Relaxed structures from a DFT study of SiH2Cl2 adsorbed on Si-terminated Mo3Si(110) precovered with 17.7 Mo per nm²

They can include metastable forms and reference structures, such as a clean host or a free molecule. Learned potentials proposed many of the starting structures, and made any amorphous part.

A slab (Cl2H2Mo72Si25), relaxed in rev-vdW-DF2 with the first 32 atoms held:
101
Lattice="11.9807 0 0 -3.9936 11.2955 0 0 0 27.5" pbc="T T F"
Si 5.99 0 6
Si 9.984 1.412 6
Si 1.997 2.824 6
Si 5.99 4.236 6
Si -1.997 5.648 6
Si 1.997 7.06 6
Si 5.99 8.472 6
Si -1.997 9.884 6
Mo 0.499 0.706 6.865
Mo 3.494 0.706 6.865
Mo -0.499 3.53 6.865
Mo 8.486 3.53 6.865
Mo 4.493 6.354 6.865
Mo 7.488 6.354 6.865
Mo 0.499 9.178 6.865
Mo 3.494 9.178 6.865
Mo 7.987 0.706 7.729
Mo 5.99 2.118 7.729
Mo 3.994 3.53 7.729
Mo 1.997 4.942 7.729
Mo 0 6.354 7.729
Mo -1.997 7.766 7.729
Mo 7.987 9.178 7.729
Mo 5.99 10.589 7.729
Mo 1.498 2.118 8.594
Mo 10.483 2.118 8.594
Mo 6.489 4.942 8.594
Mo 9.485 4.942 8.594
Mo 2.496 7.766 8.594
Mo 5.491 7.766 8.594
Mo -1.498 10.589 8.594
Mo 1.498 10.589 8.594
Si 0.007 0.013 9.428
Si 3.983 1.403 9.434
Si 7.994 2.833 9.424
Si -0.005 4.225 9.432
Si 4.005 5.661 9.434
Si 7.979 7.052 9.43
Si 0.008 8.483 9.438
Si 3.991 9.873 9.438
Mo 6.501 0.724 10.316
Mo 9.464 0.676 10.335
Mo 5.47 3.501 10.33
Mo 2.519 3.555 10.331
Mo 1.487 6.327 10.323
Mo -1.476 6.385 10.328
Mo -2.518 9.159 10.319
Mo 6.511 9.208 10.33
Mo 2.003 0.711 11.187
Mo -0.007 2.115 11.183
Mo 9.983 3.526 11.173
Mo 7.988 4.943 11.167
Mo 5.993 6.347 11.185
Mo 4.003 7.779 11.196
Mo 2.006 9.185 11.199
Mo 0.003 10.598 11.196
Mo 7.485 2.122 12.02
Mo 0.473 4.908 12.039
Mo 3.52 4.984 12.045
Mo 8.468 7.734 12.043
Mo -0.459 7.82 12.042
Mo 7.524 10.631 12.039
Mo 4.468 2.083 12.062
Mo 4.473 10.559 12.076
Si 10.003 1.42 12.898
Si 1.989 2.808 12.878
Si 5.995 4.26 12.896
Si -1.986 5.66 12.858
Si 2.006 7.076 12.861
Si 5.989 8.454 12.891
Si -1.985 9.904 12.864
Si 1.996 11.291 12.9
Mo 8.522 3.576 13.736
Mo 0.547 0.748 13.908
Mo 3.466 0.704 13.932
Mo -0.564 3.505 13.878
Mo 7.492 6.299 13.875
Mo 4.496 6.416 13.913
Mo 0.536 9.237 13.934
Mo 3.484 9.151 13.922
Mo 6.006 2.147 14.535
Mo 3.992 3.57 14.49
Mo 1.972 4.902 14.468
Mo -0.004 6.375 14.468
Mo -1.964 7.761 14.469
Mo 7.987 9.167 14.478
Mo 6.052 10.569 14.493
Mo 8.005 0.767 14.556
Mo 1.427 2.363 15.446
Mo 9.502 4.969 15.381
Mo 2.353 7.602 15.356
Mo 5.771 7.693 15.444
Mo -1.59 10.395 15.364
Mo 1.592 10.762 15.4
Mo 10.386 2.032 15.503
Mo 6.387 4.861 15.457
H 9.367 0.323 15.942
Si 7.96 2.913 16.286
H 6.01 6.293 16.716
Cl 0.006 2.187 17.421
Cl 7.616 2.278 18.298

A slab (Cl2H2Mo72Si25), relaxed in rev-vdW-DF2 with the first 32 atoms held:
101
Lattice="11.9807 0 0 -3.9936 11.2955 0 0 0 27.5" pbc="T T F"
Si 5.99 0 6
Si 9.984 1.412 6
Si 1.997 2.824 6
Si 5.99 4.236 6
Si -1.997 5.648 6
Si 1.997 7.06 6
Si 5.99 8.472 6
Si -1.997 9.884 6
Mo 0.499 0.706 6.865
Mo 3.494 0.706 6.865
Mo -0.499 3.53 6.865
Mo 8.486 3.53 6.865
Mo 4.493 6.354 6.865
Mo 7.488 6.354 6.865
Mo 0.499 9.178 6.865
Mo 3.494 9.178 6.865
Mo 7.987 0.706 7.729
Mo 5.99 2.118 7.729
Mo 3.994 3.53 7.729
Mo 1.997 4.942 7.729
Mo 0 6.354 7.729
Mo -1.997 7.766 7.729
Mo 7.987 9.178 7.729
Mo 5.99 10.589 7.729
Mo 1.498 2.118 8.594
Mo 10.483 2.118 8.594
Mo 6.489 4.942 8.594
Mo 9.485 4.942 8.594
Mo 2.496 7.766 8.594
Mo 5.491 7.766 8.594
Mo -1.498 10.589 8.594
Mo 1.498 10.589 8.594
Si 0.006 0.015 9.432
Si 3.986 1.401 9.429
Si 7.995 2.835 9.431
Si -0.008 4.222 9.432
Si 4.003 5.662 9.433
Si 7.975 7.048 9.432
Si 0.01 8.486 9.431
Si 3.986 9.874 9.433
Mo 6.511 0.738 10.323
Mo 9.459 0.674 10.324
Mo 5.467 3.5 10.32
Mo 2.518 3.562 10.321
Mo 1.478 6.324 10.323
Mo -1.482 6.385 10.317
Mo -2.518 9.15 10.324
Mo 6.51 9.213 10.322
Mo 1.996 0.709 11.177
Mo -0.001 2.119 11.192
Mo 9.981 3.528 11.182
Mo 7.983 4.94 11.185
Mo 5.988 6.356 11.191
Mo 3.994 7.772 11.183
Mo 1.997 9.182 11.18
Mo 0.001 10.6 11.182
Mo 0.466 4.9 12.049
Mo 8.457 7.722 12.048
Mo -0.467 7.808 12.044
Mo 4.459 2.08 12.052
Mo 7.522 2.159 12.055
Mo 3.527 4.987 12.054
Mo 4.464 10.544 12.072
Mo 7.521 10.635 12.054
Si 2.017 7.079 12.85
Si 2.005 11.288 12.841
Si 9.993 1.424 12.861
Si 1.991 2.812 12.857
Si 5.994 4.253 12.864
Si 9.969 5.629 12.851
Si 5.981 8.463 12.858
Si -1.977 9.911 12.864
Mo 0.553 0.739 13.922
Mo 3.447 0.665 13.929
Mo -0.534 3.478 13.913
Mo 8.514 3.556 13.909
Mo 7.463 6.308 13.916
Mo 4.51 6.41 13.926
Mo 3.458 9.101 13.931
Mo 0.528 9.212 13.896
Mo 7.989 0.676 14.541
Mo 5.959 2.141 14.456
Mo 3.978 3.54 14.478
Mo 1.989 4.95 14.462
Mo -0.01 6.349 14.458
Mo -1.999 7.77 14.458
Mo 7.992 9.17 14.463
Mo 6.004 10.603 14.467
Mo 10.392 1.934 15.373
Mo 1.577 2.324 15.372
Mo 6.34 4.795 15.369
Mo 9.602 5.113 15.357
Mo 2.201 7.596 15.421
Mo 5.673 7.922 15.358
Mo -1.542 10.313 15.441
Mo 1.555 10.879 15.393
H 3.283 11.09 16.049
Si 0.971 10.048 17.639
Cl 1.725 7.943 17.887
Cl -1.237 9.855 17.937
H 1.259 10.442 19.058

A slab (Cl2H2Mo72Si25), relaxed in rev-vdW-DF2 with the first 32 atoms held:
101
Lattice="11.9807 0 0 -3.9936 11.2955 0 0 0 27.5" pbc="T T F"
Si 5.99 0 6
Si 9.984 1.412 6
Si 1.997 2.824 6
Si 5.99 4.236 6
Si -1.997 5.648 6
Si 1.997 7.06 6
Si 5.99 8.472 6
Si -1.997 9.884 6
Mo 0.499 0.706 6.865
Mo 3.494 0.706 6.865
Mo -0.499 3.53 6.865
Mo 8.486 3.53 6.865
Mo 4.493 6.354 6.865
Mo 7.488 6.354 6.865
Mo 0.499 9.178 6.865
Mo 3.494 9.178 6.865
Mo 7.987 0.706 7.729
Mo 5.99 2.118 7.729
Mo 3.994 3.53 7.729
Mo 1.997 4.942 7.729
Mo 0 6.354 7.729
Mo -1.997 7.766 7.729
Mo 7.987 9.178 7.729
Mo 5.99 10.589 7.729
Mo 1.498 2.118 8.594
Mo 10.483 2.118 8.594
Mo 6.489 4.942 8.594
Mo 9.485 4.942 8.594
Mo 2.496 7.766 8.594
Mo 5.491 7.766 8.594
Mo -1.498 10.589 8.594
Mo 1.498 10.589 8.594
Si 0.006 0.014 9.439
Si 3.989 1.407 9.433
Si 7.992 2.834 9.431
Si -0.006 4.225 9.433
Si 4 5.654 9.428
Si 7.982 7.047 9.425
Si 0.013 8.483 9.427
Si 3.983 9.876 9.425
Mo 6.505 0.733 10.329
Mo 9.454 0.686 10.321
Mo 5.474 3.501 10.338
Mo 2.514 3.555 10.324
Mo 1.481 6.324 10.334
Mo -1.471 6.378 10.324
Mo -2.505 9.149 10.313
Mo 6.51 9.212 10.325
Mo 2.007 0.711 11.189
Mo -0.004 2.126 11.194
Mo 9.977 3.535 11.193
Mo 7.975 4.939 11.187
Mo 5.991 6.35 11.166
Mo 3.996 7.768 11.158
Mo 2.002 9.173 11.185
Mo 0.008 10.597 11.182
Mo 7.505 2.157 12.047
Mo 3.519 4.973 12.049
Mo 8.472 7.732 12.028
Mo -0.464 7.806 12.036
Mo 4.463 10.552 12.043
Mo 7.524 10.639 12.044
Mo 4.475 2.082 12.068
Mo 0.466 4.906 12.056
Si 5.987 8.476 12.832
Si 9.989 1.424 12.862
Si 1.993 2.803 12.863
Si 5.982 4.272 12.94
Si 9.984 5.637 12.872
Si 2.031 7.09 12.905
Si -1.981 9.903 12.852
Si 1.99 11.282 12.879
Mo 4.55 6.47 13.81
Mo 3.508 0.663 13.944
Mo 0.547 0.763 13.926
Mo -0.547 3.51 13.925
Mo 8.495 3.563 13.888
Mo 7.451 6.31 13.873
Mo 3.503 9.108 13.919
Mo 0.529 9.233 13.886
Mo -1.989 7.745 14.448
Mo 7.963 0.669 14.467
Mo 6.04 2.126 14.515
Mo 4.028 3.502 14.528
Mo 1.976 4.942 14.476
Mo 0.027 6.412 14.485
Mo 7.977 9.168 14.451
Mo 6.004 10.587 14.463
Mo -1.607 10.378 15.348
Mo 10.35 1.939 15.357
Mo 1.602 2.316 15.365
Mo 9.462 5.129 15.383
Mo 5.806 7.911 15.422
Mo 1.727 10.616 15.442
Mo 6.447 4.942 15.609
Mo 2.356 7.62 15.551
Si 3.903 5.52 16.054
H 8.089 4.534 16.559
H 3.315 6.67 17.021
Cl 1.869 9.208 17.419
Cl 6.454 6.784 17.463

A slab (Cl2H2Mo72Si25, net moment 0.2 μB), relaxed in rev-vdW-DF2 with the first 32 atoms held:
101
Lattice="11.9807 0 0 -3.9936 11.2955 0 0 0 27.5" pbc="T T F"
Si 5.99 0 6
Si 9.984 1.412 6
Si 1.997 2.824 6
Si 5.99 4.236 6
Si -1.997 5.648 6
Si 1.997 7.06 6
Si 5.99 8.472 6
Si -1.997 9.884 6
Mo 0.499 0.706 6.865
Mo 3.494 0.706 6.865
Mo -0.499 3.53 6.865
Mo 8.486 3.53 6.865
Mo 4.493 6.354 6.865
Mo 7.488 6.354 6.865
Mo 0.499 9.178 6.865
Mo 3.494 9.178 6.865
Mo 7.987 0.706 7.729
Mo 5.99 2.118 7.729
Mo 3.994 3.53 7.729
Mo 1.997 4.942 7.729
Mo 0 6.354 7.729
Mo -1.997 7.766 7.729
Mo 7.987 9.178 7.729
Mo 5.99 10.589 7.729
Mo 1.498 2.118 8.594
Mo 10.483 2.118 8.594
Mo 6.489 4.942 8.594
Mo 9.485 4.942 8.594
Mo 2.496 7.766 8.594
Mo 5.491 7.766 8.594
Mo -1.498 10.589 8.594
Mo 1.498 10.589 8.594
Si 0.009 0.014 9.43
Si 3.986 1.401 9.432
Si 7.994 2.837 9.432
Si -0.008 4.222 9.431
Si 4.004 5.66 9.434
Si 7.977 7.046 9.433
Si 0.01 8.485 9.431
Si 3.984 9.871 9.434
Mo 6.51 0.737 10.322
Mo 9.462 0.677 10.324
Mo 5.469 3.497 10.326
Mo 2.519 3.56 10.323
Mo 1.478 6.323 10.322
Mo -1.474 6.384 10.319
Mo -2.518 9.146 10.321
Mo 6.51 9.21 10.32
Mo 1.999 0.708 11.182
Mo -0.001 2.119 11.185
Mo 9.983 3.531 11.185
Mo 7.987 4.942 11.188
Mo 5.99 6.352 11.189
Mo 3.994 7.766 11.188
Mo 1.998 9.18 11.19
Mo 0.005 10.594 11.184
Mo -0.465 7.806 12.048
Mo 7.52 10.631 12.048
Mo 4.459 2.068 12.062
Mo 7.516 2.162 12.053
Mo 0.47 4.899 12.051
Mo 3.527 4.985 12.056
Mo 8.456 7.722 12.054
Mo 4.464 10.55 12.058
Si -1.98 9.898 12.846
Si 9.996 1.426 12.861
Si 1.994 2.813 12.854
Si 5.995 4.242 12.863
Si 9.976 5.639 12.858
Si 2.007 7.069 12.86
Si 5.984 8.461 12.857
Si 1.988 11.29 12.865
Mo 0.544 0.748 13.898
Mo 3.456 0.656 13.94
Mo -0.539 3.494 13.903
Mo 8.517 3.569 13.915
Mo 7.457 6.31 13.914
Mo 4.524 6.392 13.919
Mo 3.469 9.135 13.916
Mo 0.532 9.225 13.91
Mo 7.996 0.72 14.48
Mo 5.988 2.116 14.481
Mo 3.98 3.518 14.48
Mo 1.99 4.932 14.477
Mo 0.002 6.359 14.471
Mo -1.992 7.769 14.47
Mo 7.988 9.187 14.471
Mo 6 10.594 14.478
Mo 10.37 1.96 15.389
Mo 1.553 2.304 15.388
Mo 6.368 4.766 15.365
Mo 9.597 5.119 15.364
Mo 2.374 7.588 15.363
Mo 5.615 7.948 15.361
Mo -1.606 10.358 15.396
Mo 1.648 10.742 15.368
H 7.431 10.372 17.464
Cl 0.022 1.982 17.551
Cl -1.65 10.792 17.944
Si -3.678 11.267 18.268
H 0.129 0.065 19.744
